Calculated properties

Task: estimate the HSE result for the Ga-S pair (Ga<sub>Al</sub>–S<sub>N</sub>) in aluminium nitride (AlN) (most stable geometry for each charge state) (remark: not checked against measurements).
Answer: lowest principal elastic dipole moment at charge 0 (positive sign: defect expands the lattice) 20.2 eV, middle principal value of the elastic dipole tensor P<sub>ij</sub> at q = 0 (positive = expands the crystal) 21.0 eV and largest principal value of the elastic dipole tensor in charge state 0 (positive for lattice expansion) 24.0 eV

Task: estimate the HSEsol result for the Zn-Zn pair (Zn<sub>Cu</sub>–Zn<sub>Cu</sub>) in red copper oxide (Cu<sub>2</sub>O) (space group Pn-3m, no. 224) (most stable geometry for each charge state) (remark: not checked against measurements).
Answer: lowest principal elastic dipole moment at charge 0 (positive sign: defect expands the lattice) 2.5 eV, middle principal value of the elastic dipole tensor P<sub>ij</sub> at q = 0 (positive = expands the crystal) 2.7 eV and largest principal value of the elastic dipole tensor in charge state 0 (positive for lattice expansion) 5.5 eV

Q: What does HSE give for the Y-Zr pair (Y<sub>La</sub>–Zr<sub>La</sub>) in A-type lanthanum sesquioxide (most stable geometry for each charge state) (remark: not checked against measurements)?
A: The lowest principal elastic dipole moment at charge +1 and E<sub>F</sub> = E<sub>v</sub> (positive sign: defect expands the lattice) is -12.3 eV, the elastic dipole tensor, middle principal component, q = +1, E<sub>F</sub> at VBM, positive if the defect expands the lattice is -11.2 eV and the most positive principal value of the elastic dipole tensor for charge state +1, Fermi level pinned at the VBM (positive for an expansive defect) is -2.9 eV.

Task: estimate the r²SCAN result for the Si-Si pair (Si<sub>As</sub>–Si<sub>As</sub>) in gallium monoarsenide (GaAs) (most stable geometry for each charge state).
Answer: lowest principal elastic dipole moment at charge -1 and E<sub>F</sub> = E<sub>v</sub> (positive sign: defect expands the lattice) -5.2 eV, elastic dipole tensor, middle principal component, q = -1, E<sub>F</sub> at VBM, positive if the defect expands the lattice 0.7 eV and most positive principal value of the elastic dipole tensor for charge state -1, Fermi level pinned at the VBM (positive for an expansive defect) 1.6 eV

Task: estimate the HSEsol result for the Al-Cl pair (Al<sub>Zr</sub>–Cl<sub>O</sub>) in monoclinic zirconium(IV) oxide (space group P2<sub>1</sub>/c, no. 14) (most stable geometry for each charge state) (remark: the supercell may bias an open shell's anisotropy; unreliable, as a carrier is only weakly bound; not checked against measurements).
Answer: lowest principal elastic dipole moment at charge -1 and E<sub>F</sub> = E<sub>v</sub> (positive sign: defect expands the lattice) -2.6 eV, elastic dipole tensor, middle principal component, q = -1, E<sub>F</sub> at VBM, positive if the defect expands the lattice 8.6 eV and most positive principal value of the elastic dipole tensor for charge state -1, Fermi level pinned at the VBM (positive for an expansive defect) 14.3 eV

Q: What does HSE give for the Sn-vacancy pair (Sn<sub>Zn</sub>–V<sub>O</sub>) in zinc monoxide (ZnO) (most stable geometry for each charge state) (remark: not checked against measurements)?
A: The lowest principal elastic dipole moment at charge +2 and E<sub>F</sub> = E<sub>v</sub> (positive sign: defect expands the lattice) is 7.9 eV, the elastic dipole tensor, middle principal component, q = +2, E<sub>F</sub> at VBM, positive if the defect expands the lattice is 10.1 eV and the most positive principal value of the elastic dipole tensor for charge state +2, Fermi level pinned at the VBM (positive for an expansive defect) is 10.5 eV.

Q: What does HSE give for the Ti-vacancy pair (Ti<sub>Zn</sub>–V<sub>Zn</sub>) in zincblende zinc monosulfide (in the lowest-energy configuration along its migration path) (remark: a rival form or path lies close; not checked against measurements)?
A: The lowest principal elastic dipole moment at charge 0 (positive sign: defect expands the lattice) is -0.4 eV, the middle principal value of the elastic dipole tensor P<sub>ij</sub> at q = 0 (positive = expands the crystal) is -0.2 eV and the largest principal value of the elastic dipole tensor in charge state 0 (positive for lattice expansion) is 0.0 eV.

Q: What does HSE give for Ge on Si's site next to interstitial O in α-quartz SiO2 (space group P3221) (in its lowest form at each charge) (remark: not checked against measurements)?
A: The lowest principal elastic dipole moment at charge -2 and E<sub>F</sub> = E<sub>v</sub> (positive sign: defect expands the lattice) is 0.2 eV, the elastic dipole tensor, middle principal component, q = -2, E<sub>F</sub> at VBM, positive if the defect expands the lattice is 8.9 eV and the most positive principal value of the elastic dipole tensor for charge state -2, Fermi level pinned at the VBM (positive for an expansive defect) is 10.9 eV.

Task: estimate the DD-r2SCAN result for Sn on C's site next to a vacancy of C in C (space group Fd-3m) (in its lowest form at each charge).
Answer: lowest principal elastic dipole moment at charge 0 (positive sign: defect expands the lattice) 2.0 eV, middle principal value of the elastic dipole tensor P<sub>ij</sub> at q = 0 (positive = expands the crystal) 44.6 eV and largest principal value of the elastic dipole tensor in charge state 0 (positive for lattice expansion) 44.6 eV

Q: What does r²SCAN give for Mo on the Ga site in gallium monophosphide (GaP) (most stable geometry for each charge state) (remark: not checked against measurements)?
A: The lowest principal elastic dipole moment at charge 0 (positive sign: defect expands the lattice) is 0.7 eV, the middle principal value of the elastic dipole tensor P<sub>ij</sub> at q = 0 (positive = expands the crystal) is 0.7 eV and the largest principal value of the elastic dipole tensor in charge state 0 (positive for lattice expansion) is 2.2 eV.

Task: estimate the DD-r2SCAN result for the Si-vacancy pair (Si<sub>In</sub>–V<sub>In</sub>) in CuAu-type InGaAs<sub>2</sub> (ordered alloy, ground-state structure in each charge state) (remark: the spin is unsure; not checked against measurements).
Answer: lowest principal elastic dipole moment at charge 0 (positive sign: defect expands the lattice) -18.9 eV, middle principal value of the elastic dipole tensor P<sub>ij</sub> at q = 0 (positive = expands the crystal) -14.8 eV and largest principal value of the elastic dipole tensor in charge state 0 (positive for lattice expansion) -10.5 eV

Task: estimate the HSE result for C on O's site next to Hf on Al's site in alpha-Al2O3 (space group R-3c) (in its lowest form at each charge) (remark: not checked against measurements).
Answer: lowest principal elastic dipole moment at charge +1 and E<sub>F</sub> = E<sub>v</sub> (positive sign: defect expands the lattice) 16.9 eV, elastic dipole tensor, middle principal component, q = +1, E<sub>F</sub> at VBM, positive if the defect expands the lattice 23.0 eV and most positive principal value of the elastic dipole tensor for charge state +1, Fermi level pinned at the VBM (positive for an expansive defect) 32.2 eV